Simulation summary

CsNaCdS2 [I-4m2] by r²SCAN -> formation enthalpy -1.16 eV/atom
3R-AgInO$_2$ by GGA-PBEsol -> formation enthalpy -1.07 eV/atom
Mg2CdZnSe4 [R3m] by MS-PBEl -> formation enthalpy -0.95 eV/atom
LaYCu2O2Te2 [P4mm] by r²SCAN -> formation enthalpy -2.04 eV/atom
Hg$_3$MgSSe$_3$ [Pm] by LDA -> formation enthalpy -0.47 eV/atom
BaHfAs$_2$ [R-3m] by r²SCAN -> formation enthalpy -1.28 eV/atom
TaMo$_2$Si$_2$C$_5$ [P3m1] by MACE-MPA-0 (machine-learned potential) -> formation enthalpy 0.09 eV/atom
Lu5ScWO12 [P1] by r²SCAN -> formation enthalpy -3.60 eV/atom
LaPd$_2$GeSi [I4mm] by HSE06 -> formation enthalpy -1.03 eV/atom
EuScZn$_4$ [Pmmm] by PET-OMat-S (machine-learned potential) -> formation enthalpy -0.30 eV/atom
Sc$_2$H$_2$ClBr$_3$ [P3m1] by RPA@r2SCAN -> formation enthalpy -1.62 eV/atom
Heusler ZrNi$_2$In [Fm-3m] by r²SCAN -> formation enthalpy -0.44 eV/atom